First-principles data

| crystal | space group | case | functional | remark | result |
|---|---|---|---|---|---|
| ZrYO3 | C2 | silver interstitial | the study of a defect (r²SCAN, against HSE06's band edges) | - | defect's formation energy in mid-gap, under the growth that favours it 3.39 eV; interstitial's formation energy in mid-gap, from its element 3.33 eV |
| olivine-type FeCaSiO4 | - | - | r²SCAN+U | - | shear modulus 49 GPa; Young's modulus 130 GPa |
| Ti2Hf3Ge3 | P6_3/mcm | - | r2SCAN | - | formation energy -0.81 eV per atom |
| GaZnPt | P4_2/mmc | neutral gallium-site vacancy | r2SCAN | - | change of the net moment by a vacancy 0.00 μB |
| Gd2BaSe6 | Immm | - | r2SCAN | - | formation energy -1.72 eV per atom |
| SnHf3O8 | P2 | - | r2SCAN | - | bulk modulus 191 GPa |
| Ga7In8NiSb16 | Fmm2 | - | r²SCAN+rVV10 | - | density 5.70 g/cm³; energy above competing phases 65 meV/atom; cohesive energy 3.02 eV/atom; states at Fermi level 0.10 per eV per atom |
| NiMg2O3 | C2/m | - | r2SCAN | - | density 4.67 g/cm³; energy above competing phases 17 meV/atom; cohesive energy 5.14 eV/atom |
| CdMg4S5 | P3m1 | - | a fit to the RPA's screening (on r²SCAN's bands) | - | inverse range of the screening 1.20 Å⁻¹ |
| Al5Cu7Dy | Imm2 | - | r2SCAN | 4f levels left out | calculated band gap 0.00 eV |
| Sn2CdBeP4 | I-4 | - | a fit to the RPA's screening (on r²SCAN's bands) | - | inverse range of the screening 1.22 Å⁻¹ |
| CoMn3Si4 | R3 | compare: elements | PBEsol | - | volume in PBEsol 10.97 Å³ per atom; formation energy in PBEsol -0.560 eV per atom; largest moment on an atom in PBEsol 0.49 μB |
| YNaCs2Br6 | I4/m | - | r²SCAN+rVV10 | - | calculated least direct gap 4.73 eV |
| MoCa6O8 | Fm-3m | - | r2SCAN | - | formation energy -3.01 eV per atom |
| Sn2CuCoZr2 | P-4m2 | (001) surface, sites: 1 | the study of adsorption in the RPA (on RPBE's orbitals and r²SCAN's structures) | - | adsorption energy of CO in the RPA -1.04 eV |
| AuLaAs2 | Fmm2 | - | r2SCAN | - | density 8.90 g/cm³; energy above competing phases 20 meV/atom; cohesive energy 4.19 eV/atom; states at Fermi level 0.18 per eV per atom |